First-principles data

| formula | case | functional | remark | result |
|---|---|---|---|---|
| pair of neutral Be and Tc atoms in vacuum | zero of energy at infinitely separated atoms, lowest electronic state obtained | scalar-relativistic r2SCAN | not checked against measurements | interaction energy ΔE_int at 0.1 Å 11639.0 eV; interaction energy ΔE_int at 0.125 Å 8010.5 eV; interaction energy ΔE_int at 0.15 Å 5790.4 eV; interaction energy ΔE_int at 0.2 Å 3389.3 eV; interaction energy ΔE_int at 0.25 Å 2201.3 eV; interaction energy ΔE_int at 0.3 Å 1491.7 eV |
| pair of neutral Be and In atoms in vacuum | zero of energy at infinitely separated atoms, lowest electronic state obtained | scalar-relativistic MP2 | not checked against measurements | interaction energy ΔE_int at 0.9 Å 61.96 eV; interaction energy ΔE_int at 1 Å 40.41 eV; interaction energy ΔE_int at 1.1 Å 27.13 eV; interaction energy ΔE_int at 1.2 Å 18.56 eV; interaction energy ΔE_int at 1.3 Å 12.81 eV; interaction energy ΔE_int at 1.4 Å 8.847 eV |
| pair of neutral B and F atoms in vacuum | zero of energy at infinitely separated atoms, lowest electronic state obtained | scalar-relativistic Hartree-Fock | not checked against measurements | interaction energy ΔE_int at 0.05 Å 9369.0 eV; interaction energy ΔE_int at 0.07 Å 6011.1 eV; interaction energy ΔE_int at 0.1 Å 3618.2 eV; interaction energy ΔE_int at 0.125 Å 2556.2 eV; interaction energy ΔE_int at 0.15 Å 1880.1 eV; interaction energy ΔE_int at 0.2 Å 1103.3 eV |
| pair of neutral Ca and Y atoms in vacuum | zero of energy at infinitely separated atoms, lowest electronic state obtained | scalar-relativistic LDA | not checked against measurements | interaction energy ΔE_int at 0.6 Å 806.7 eV; interaction energy ΔE_int at 0.7 Å 500.4 eV; interaction energy ΔE_int at 0.8 Å 318.0 eV; interaction energy ΔE_int at 0.9 Å 202.9 eV; interaction energy ΔE_int at 1 Å 132.5 eV; interaction energy ΔE_int at 1.1 Å 88.69 eV |
| an isolated pair of neutral La and Bi atoms | lowest electronic state found, relative to the separate atoms | scalar-relativistic PBE0 | not checked against measurements | interaction energy ΔE_int at 0.4 Å 9719.8 eV; interaction energy ΔE_int at 0.45 Å 6854.9 eV; interaction energy ΔE_int at 0.5 Å 4982.7 eV; interaction energy ΔE_int at 0.6 Å 2738.6 eV; interaction energy ΔE_int at 0.7 Å 1590.6 eV; interaction energy ΔE_int at 0.8 Å 976.6 eV |
| pair of neutral S and Hg atoms in vacuum | zero of energy at infinitely separated atoms, lowest electronic state obtained | scalar-relativistic Hartree-Fock | not checked against measurements | interaction energy ΔE_int at 0.3 Å 7527.8 eV; interaction energy ΔE_int at 0.35 Å 5074.8 eV; interaction energy ΔE_int at 0.4 Å 3532.2 eV; interaction energy ΔE_int at 0.45 Å 2509.4 eV; interaction energy ΔE_int at 0.5 Å 1823.0 eV; interaction energy ΔE_int at 0.6 Å 1029.0 eV |
| pair of neutral Sr and In atoms in vacuum | zero of energy at infinitely separated atoms, lowest electronic state obtained | scalar-relativistic Hartree-Fock | not checked against measurements | interaction energy ΔE_int at 1.3 Å 71.70 eV; interaction energy ΔE_int at 1.4 Å 50.67 eV; interaction energy ΔE_int at 1.5 Å 36.18 eV; interaction energy ΔE_int at 1.6 Å 26.08 eV; interaction energy ΔE_int at 1.8 Å 13.91 eV; interaction energy ΔE_int at 2 Å 7.574 eV |
| an isolated pair of neutral He and Si atoms | lowest electronic state found, relative to the separate atoms | scalar-relativistic MP2 | not checked against measurements | interaction energy ΔE_int at 0.05 Å 5836.1 eV; interaction energy ΔE_int at 0.07 Å 3752.2 eV; interaction energy ΔE_int at 0.1 Å 2258.1 eV; interaction energy ΔE_int at 0.125 Å 1595.7 eV; interaction energy ΔE_int at 0.15 Å 1177.9 eV; interaction energy ΔE_int at 0.2 Å 705.7 eV |
| pair of neutral Ca and Zr atoms in vacuum | zero of energy at infinitely separated atoms, lowest electronic state obtained | scalar-relativistic ωB97M-V | not checked against measurements | interaction energy ΔE_int at 0.6 Å 830.7 eV; interaction energy ΔE_int at 0.7 Å 511.0 eV; interaction energy ΔE_int at 0.8 Å 321.0 eV; interaction energy ΔE_int at 0.9 Å 202.3 eV; interaction energy ΔE_int at 1 Å 131.9 eV; interaction energy ΔE_int at 1.1 Å 87.36 eV |
| pair of neutral Cr and Pd atoms in vacuum | zero of energy at infinitely separated atoms, lowest electronic state obtained | scalar-relativistic r2SCAN | not checked against measurements | interaction energy ΔE_int at 2 Å -1.112 eV; interaction energy ΔE_int at 2.2 Å -1.549 eV |
| an isolated pair of neutral Ge atoms | lowest electronic state found, relative to the separate atoms | scalar-relativistic r2SCAN | not checked against measurements | interaction energy ΔE_int at 2 Å -2.312 eV |
| pair of neutral F and Sb atoms in vacuum | zero of energy at infinitely separated atoms, lowest electronic state obtained | scalar-relativistic MP2 | not checked against measurements | interaction energy ΔE_int at 0.5 Å 917.1 eV; interaction energy ΔE_int at 0.6 Å 515.2 eV; interaction energy ΔE_int at 0.7 Å 306.8 eV; interaction energy ΔE_int at 0.8 Å 192.3 eV; interaction energy ΔE_int at 0.9 Å 122.7 eV; interaction energy ΔE_int at 1 Å 74.55 eV |
| an isolated pair of neutral V and Os atoms | lowest electronic state found, relative to the separate atoms | scalar-relativistic r2SCAN | not checked against measurements | interaction energy ΔE_int at 0.7 Å 674.9 eV; interaction energy ΔE_int at 0.8 Å 378.8 eV; interaction energy ΔE_int at 0.9 Å 217.0 eV |
| pair of neutral Al and Co atoms in vacuum | zero of energy at infinitely separated atoms, lowest electronic state obtained | scalar-relativistic PBE0 | not checked against measurements | interaction energy ΔE_int at 1 Å 53.31 eV; interaction energy ΔE_int at 1.1 Å 32.79 eV; interaction energy ΔE_int at 1.2 Å 20.73 eV; interaction energy ΔE_int at 1.3 Å 13.23 eV; interaction energy ΔE_int at 1.4 Å 8.040 eV; interaction energy ΔE_int at 1.5 Å 4.647 eV |
| an isolated pair of neutral Ne atoms | lowest electronic state found, relative to the separate atoms | scalar-relativistic Hartree-Fock | the same calculation in r2SCAN missed its lab check on noble gases' repulsion below 80 eV | interaction energy ΔE_int at 1.4 Å 6.151 eV; interaction energy ΔE_int at 1.5 Å 3.881 eV; interaction energy ΔE_int at 1.6 Å 2.451 eV; interaction energy ΔE_int at 1.8 Å 0.979 eV; interaction energy ΔE_int at 2 Å 0.391 eV; interaction energy ΔE_int at 2.2 Å 0.156 eV |
| pair of neutral V and Co atoms in vacuum | zero of energy at infinitely separated atoms, lowest electronic state obtained | scalar-relativistic PBE0 | not checked against measurements | interaction energy ΔE_int at 1.8 Å -0.293 eV |
| pair of neutral Mo and Au atoms in vacuum | zero of energy at infinitely separated atoms, lowest electronic state obtained | scalar-relativistic Hartree-Fock | not checked against measurements | interaction energy ΔE_int at 0.35 Å 11070.4 eV; interaction energy ΔE_int at 0.4 Å 7608.6 eV; interaction energy ΔE_int at 0.45 Å 5300.8 eV; interaction energy ΔE_int at 0.5 Å 3768.8 eV; interaction energy ΔE_int at 0.6 Å 2057.4 eV; interaction energy ΔE_int at 0.7 Å 1196.5 eV |
| pair of neutral Ni and Br atoms in vacuum | zero of energy at infinitely separated atoms, lowest electronic state obtained | scalar-relativistic Hartree-Fock | not checked against measurements | interaction energy ΔE_int at 1.2 Å 42.16 eV; interaction energy ΔE_int at 1.3 Å 27.20 eV; interaction energy ΔE_int at 1.4 Å 17.27 eV; interaction energy ΔE_int at 1.5 Å 10.72 eV; interaction energy ΔE_int at 1.6 Å 6.413 eV; interaction energy ΔE_int at 1.8 Å 1.506 eV |
| an isolated pair of neutral Br and Cd atoms | lowest electronic state found, relative to the separate atoms | scalar-relativistic MP2 | not checked against measurements | interaction energy ΔE_int at 1 Å 191.7 eV; interaction energy ΔE_int at 1.1 Å 120.4 eV; interaction energy ΔE_int at 1.2 Å 77.20 eV; interaction energy ΔE_int at 1.3 Å 50.11 eV; interaction energy ΔE_int at 1.4 Å 32.58 eV; interaction energy ΔE_int at 1.5 Å 20.96 eV |
| pair of neutral Cr and Rh atoms in vacuum | zero of energy at infinitely separated atoms, lowest electronic state obtained | scalar-relativistic Hartree-Fock | not checked against measurements | interaction energy ΔE_int at 0.25 Å 11003.6 eV; interaction energy ΔE_int at 0.3 Å 7157.0 eV; interaction energy ΔE_int at 0.35 Å 4796.2 eV; interaction energy ΔE_int at 0.4 Å 3348.8 eV; interaction energy ΔE_int at 0.45 Å 2401.8 eV; interaction energy ΔE_int at 0.5 Å 1766.3 eV |
| pair of neutral Al and Ir atoms in vacuum | zero of energy at infinitely separated atoms, lowest electronic state obtained | scalar-relativistic LDA | not checked against measurements | interaction energy ΔE_int at 0.6 Å 790.5 eV; interaction energy ΔE_int at 0.7 Å 464.7 eV; interaction energy ΔE_int at 0.8 Å 284.2 eV |
| pair of neutral Li and Mo atoms in vacuum | zero of energy at infinitely separated atoms, lowest electronic state obtained | scalar-relativistic PBE0 | not checked against measurements | interaction energy ΔE_int at 1.4 Å 6.100 eV; interaction energy ΔE_int at 1.5 Å 4.703 eV; interaction energy ΔE_int at 1.6 Å 3.456 eV; interaction energy ΔE_int at 1.8 Å 1.594 eV; interaction energy ΔE_int at 2 Å 0.453 eV; interaction energy ΔE_int at 2.2 Å -0.227 eV |
| pair of neutral Cl and Mn atoms in vacuum | zero of energy at infinitely separated atoms, lowest electronic state obtained | scalar-relativistic Hartree-Fock | not checked against measurements | interaction energy ΔE_int at 1.1 Å 48.53 eV; interaction energy ΔE_int at 1.2 Å 32.60 eV; interaction energy ΔE_int at 1.3 Å 21.92 eV; interaction energy ΔE_int at 1.4 Å 14.50 eV; interaction energy ΔE_int at 1.5 Å 9.094 eV; interaction energy ΔE_int at 1.6 Å 4.798 eV |
| an isolated pair of neutral Se and Pd atoms | lowest electronic state found, relative to the separate atoms | scalar-relativistic MP2 | not checked against measurements | interaction energy ΔE_int at 0.45 Å 3239.1 eV; interaction energy ΔE_int at 0.5 Å 2300.2 eV; interaction energy ΔE_int at 0.6 Å 1246.4 eV; interaction energy ΔE_int at 0.7 Å 735.2 eV; interaction energy ΔE_int at 0.8 Å 453.1 eV; interaction energy ΔE_int at 0.9 Å 282.6 eV |
| an isolated pair of neutral O and Zn atoms | lowest electronic state found, relative to the separate atoms | scalar-relativistic Hartree-Fock | not checked against measurements | interaction energy ΔE_int at 1.5 Å 1.683 eV; interaction energy ΔE_int at 1.6 Å 0.486 eV |
| system of two uncharged Na atoms in free space | zero of energy at infinitely separated atoms, lowest electronic state obtained | scalar-relativistic CCSD(T) | not checked against measurements | interaction energy ΔE_int at 2.4 Å -0.365 eV; interaction energy ΔE_int at 2.6 Å -0.572 eV |
| an isolated pair of neutral Cr and La atoms | lowest electronic state found, relative to the separate atoms | scalar-relativistic r2SCAN | not checked against measurements; r2SCAN's free La atom has a configuration that isn't the lowest in CCSD(T) | interaction energy ΔE_int at 1 Å 142.9 eV; interaction energy ΔE_int at 1.1 Å 88.53 eV; interaction energy ΔE_int at 1.2 Å 55.53 eV; interaction energy ΔE_int at 1.3 Å 33.99 eV; interaction energy ΔE_int at 1.4 Å 20.38 eV; interaction energy ΔE_int at 1.5 Å 11.75 eV |
| pair of neutral N and Ar atoms in vacuum | zero of energy at infinitely separated atoms, lowest electronic state obtained | scalar-relativistic Hartree-Fock | not checked against measurements | interaction energy ΔE_int at 2.4 Å 0.608 eV; interaction energy ΔE_int at 2.6 Å 0.311 eV; interaction energy ΔE_int at 2.8 Å 0.157 eV; interaction energy ΔE_int at 3 Å 0.078 eV |
| an isolated pair of neutral As and La atoms | lowest electronic state found, relative to the separate atoms | scalar-relativistic LDA | not checked against measurements | interaction energy ΔE_int at 0.3 Å 10788.2 eV; interaction energy ΔE_int at 0.35 Å 7318.6 eV; interaction energy ΔE_int at 0.4 Å 5030.1 eV; interaction energy ΔE_int at 0.45 Å 3536.6 eV; interaction energy ΔE_int at 0.5 Å 2575.7 eV; interaction energy ΔE_int at 0.6 Å 1463.4 eV |
| pair of neutral Ge and Zr atoms in vacuum | zero of energy at infinitely separated atoms, lowest electronic state obtained | scalar-relativistic r2SCAN | not checked against measurements | interaction energy ΔE_int at 0.7 Å 609.7 eV; interaction energy ΔE_int at 0.8 Å 364.9 eV; interaction energy ΔE_int at 0.9 Å 230.0 eV |
| pair of neutral Mn and In atoms in vacuum | zero of energy at infinitely separated atoms, lowest electronic state obtained | scalar-relativistic Hartree-Fock | not checked against measurements | interaction energy ΔE_int at 1.3 Å 49.76 eV; interaction energy ΔE_int at 1.4 Å 33.76 eV; interaction energy ΔE_int at 1.5 Å 23.25 eV; interaction energy ΔE_int at 1.6 Å 16.21 eV; interaction energy ΔE_int at 1.8 Å 8.019 eV; interaction energy ΔE_int at 2 Å 3.978 eV |
| pair of neutral O and Xe atoms in vacuum | zero of energy at infinitely separated atoms, lowest electronic state obtained | scalar-relativistic CCSD(T) | not checked against measurements | interaction energy ΔE_int at 1.8 Å 0.629 eV; interaction energy ΔE_int at 2 Å 0.537 eV; interaction energy ΔE_int at 2.2 Å 0.811 eV; interaction energy ΔE_int at 2.4 Å 0.413 eV; interaction energy ΔE_int at 2.6 Å 0.195 eV; interaction energy ΔE_int at 2.8 Å 0.079 eV |